When Cl₃HHf (Ima2) is calculated with r2SCAN+rVV10, the atomization energy per atom with SOC is 4.08 eV per atom.
When CaO₁₁Ta₄ (P6₃22) is calculated with r2SCAN meta-GGA, the atomization energy per atom with SOC is 7.17 eV per atom.
When Lu₃O₇Ta (C222₁) is calculated with r2SCAN meta-GGA, the atomization energy per atom with SOC is 7.29 eV per atom.
When Y2WO6 (P212121) is calculated with r2SCAN meta-GGA, the atomization energy per atom with SOC is 6.94 eV per atom.